Q: What does LAK on r2SCAN geometries give for a Zn atom (neighbours O at 2.01, 2.01 and 2.13 Å; nearest metal Ga at 2.68 Å; 3.33 Å from the defect) at an O vacancy holding one H (charge 0; as H on metal; the missing O was bonded to 2 Ga and 2 Zn; nearest metals Ga at 1.8 Å, Zn at 2.6 Å, Zn at 2.8 Å, Zn at 3.3 Å and Ga at 3.4 Å) in amorphous Ga-Zn oxide (Ga:Zn = 1:2) (remark: a learned potential made the glass; this form is never the stable one in HSE06)?
A: The s-orbital spin population in the atom's PAW sphere is 0.058 electrons, the spin-up minus spin-down p occupancy of the atom's PAW sphere is 0.053 electrons and the net spin of d character in the atom's projector augmented-wave sphere is 0.010 electrons.

Q: What does HSE06 on r2SCAN geometries give for an In atom (with a share of the trapped electrons; neighbours O at 2.11, 2.14, 2.16 and 2.16 Å; nearest metal In at 2.80 Å; 5.32 Å from the defect) at interstitial H (charge -1; as a hydroxyl; nearest metals Ga at 2.4 Å, Ga at 2.6 Å, Zn at 2.6 Å, In at 2.7 Å and In at 2.8 Å) in amorphous phase of In-Ga-Zn-O with 5:1:3 cation stoichiometry (remark: such values missed their lab check, which had only other elements; a learned potential made the glass; it may ionize in a larger cell; metals trap two of the electrons, and in HSE06 such forms are almost never as stable as charge +1; includes a lasting rearrangement of the glass)?
A: The ¹¹⁵In NQCC (C_Q) is 227 MHz and the quadrupolar asymmetry parameter η_Q is 0.28.

Task: estimate the r2SCAN with a full core hole result for an O atom (neighbours In at 2.02 Å (which has 5 O), In at 2.14 Å (6 O), In at 2.14 Å (6 O)) in amorphous phase of In-Ga-Zn-O with 2:1:1 cation stoichiometry (quenched structure 2, no defects, broadening of 1 eV, energy axis shifted so the ZnO peak matches experiment) (remark: such values missed their lab check; a learned potential made the glass).
Answer: E_peak (O K-edge XAS, peak 5 of 5) 545.2 eV

Q: What does harmonic transition-state theory on optB88-vdW//rev-vdW-DF2 give for bond cleavage in MoO(OH)* yielding MoO₂* and H* on the Mo/N-terminated (001) facet of β-phase Mo₂N (remark: the same calculation in rev-vdW-DF2 missed its lab check on barriers)?
A: The decadic logarithm of the forward rate coefficient in s⁻¹ at 200 °C is 3.1, the decadic logarithm of the forward rate coefficient in s⁻¹ at 300 °C is 4.8, the decadic logarithm of the forward rate coefficient in s⁻¹ at 400 °C is 5.9 and the common logarithm of the rate constant of the back reaction in s⁻¹ per site, at 300 °C and unit coverages is -0.5.

Task: estimate the rev-vdW-DF2 result for the band of the O-H stretch of OH bonded to Hf (3 modes per cell) on hydroxylated m-HfO₂(1̄11) surface (coverages in nm⁻²: terminal OH 2.3, bridging OH 2.3, H₂O 2.3) (simulation cell of 1.3 nm²) (remark: such values missed their lab check in r2SCAN+rVV10).
Answer: mean harmonic wavenumber weighted by IR intensity 3669 cm^-1

Q: What does HSE06 ΔSCF on r2SCAN+rVV10 geometries give for a C atom (bonded to 2 H and 2 C; one of 2 alike) of intact adsorbed Ru(EtCp)2 on bare a-InGaZnO₄ (θ = 0.86 nm⁻²) (remark: its lab check passed, but had no case like this; one small patch, and a learned potential made the glass; a bond of the surface opens)?
A: The C 1s XPS binding energy referred to the vacuum level of the surface before adsorption and calibrated to a single measured peak is 291.67 eV.

Task: estimate the r2SCAN+rVV10//rev-vdW-DF2 result for the reaction Al(CH3)3* → Al(CH3)2* + CH3* on Al/Co-terminated CoAl(110) precovered with 14.3 Al per nm² (0.91 nm² cell) (remark: the same calculation in rev-vdW-DF2 missed its lab check on clean surfaces' barriers; an adsorbed state may be short-lived; it may split as it lands; no saddle, as the path falls straight to the products; the slab's lower magnetic state isn't used; DFT didn't follow the whole path; the top lies below the separated reactants or products).
Answer: energy barrier of the proposed pathway from the adsorbed reactant -0.01 eV

Task: estimate the r2SCAN meta-GGA result for an O atom (bonded to 3 Hf at 2.06 to 2.22 Å; 3.0 Å from the defect's centre; 3.2 Å into the monoclinic HfO2(001) from the electrode's outer plane) at interstitial O (2.1 Å into the monoclinic HfO2(001) from the electrode's outer plane) in a stack of m-HfO₂(001) between two Ti₃AlC(001) contacts (remark: one small model of the interface; includes a wider rearrangement of the stack; the stack's own moments are left out).
Answer: O Bader charge (ground state) -1.37 e and increase in electron population on the core-hole atom from states within about 1 eV of the Fermi energy 0.00